Computed values

We ran PBE+D3(BJ) on a neutral Cd vacancy (V_Cd) in H2CdO2 (P-3m1, No. 164) (30-atom cell) and found that its total magnetization of the cell is 1.998 μB and its largest local spin magnetic moment μ_spin is 0.246 μB. When a neutral As vacancy (V_As) (site 1 of 2) in Al4PSbAs2 (I-4, No. 82) (32-atom cell) is calculated with MS2 (remark: doubtful), the total magnetization of the cell is 0.333 μB and the largest local spin magnetic moment μ_spin is 0.031 μB. When a neutral Al vacancy (V_Al) (site 1 of 2) in ScGaAl2O6 (R3, No. 146) (40-atom cell) is calculated with rSCAN, the total magnetization of the cell is 3 μB and the largest local spin magnetic moment μ_spin is 0.502 μB. When neutral H in an interstitial position (H_i) in 3C-AlN (54-atom cell) is calculated with PBE (remark: doubtful), the total magnetization of the cell is 0.002 μB and the largest local spin magnetic moment μ_spin is 0.000 μB. When Y incorporated on the Sr sublattice (Y_Sr) in BaSr2P2O8 (R-3m, No. 166) (1 in 4) is calculated with PBE, the total magnetization of the cell is 1 μB. We ran r²SCAN on a neutral Cl vacancy (V_Cl) in matlockite-type BaFCl (24-atom cell) and found that its total magnetization of the cell is 1 μB and its largest local spin magnetic moment μ_spin is 0.017 μB. When a neutral Hg vacancy (V_Hg) (site 5 of 6) in Hg6Se5Te (P3m1, No. 156) (36-atom cell) is calculated with LDA (remark: doubtful), the total magnetization of the cell is 0.429 μB and the largest local spin magnetic moment μ_spin is 0.032 μB. We ran PBEsol on a neutral As vacancy (V_As) in Al2PAs (R3m, No. 160) (under +1.2% of biaxial strain in the (0001) plane ({111} on the underlying cubic axes), 52-atom cell) and found that its total magnetization of the cell is 1 μB and its largest local spin magnetic moment μ_spin is 0.106 μB. When Bi incorporated on the Te sublattice (Bi_Te) (next to 3 Hg and 1 Zn) in Cd2HgZnTe4 (P3m1, No. 156) (1 in 16) is calculated with LDA (remark: doubtful), the total magnetization of the cell is 0.401 μB and the largest local spin magnetic moment μ_spin is 0.140 μB. We ran LAK on Sb incorporated on the Ge sublattice (Sb_Ge) in a sheet of GeCrTe3 (1 in 6) and found that its total magnetization of the cell is 17 μB and its largest local spin magnetic moment μ_spin is 3.198 μB. We ran PBEsol on a neutral Zn vacancy (site 3 of 3) in HgZn3Se2Te2 (Pmm2) (32-atom cell) and found that its total magnetization of the cell is 0.004 μB and its largest local spin magnetic moment μ_spin is 0.000 μB. We ran r2SCAN+D3(BJ) on a neutral Ca vacancy (V_Ca) (3-fold site) in orthorhombic Ca2Si (24-atom cell) (remark: doubtful: the moment doesn't fit the electron count, so bands are partly filled on this k-mesh) and found that its total magnetization of the cell is 1.778 μB and its largest local spin magnetic moment μ_spin is 0.249 μB.